DFT results

Crystal  Case  Theory  Average QTAIM atomic charge of Mg [e]  Average QTAIM atomic charge of Hf [e]  Average QTAIM atomic charge of Zr [e]  Average QTAIM atomic charge of O [e]
tetragonal (P42/nmc) Hf0.5Zr0.5O2 with Mg on 3.12% of the cation sites and compensating vacancies on 1.56% of the O sites  clamped to the polar phase's (001) plane at -1% biaxial strain, in its own lowest orientation, one quasi-random Zr16Hf15MgO63 cell  r2SCAN+rVV10  1.77  2.73  2.70  -1.36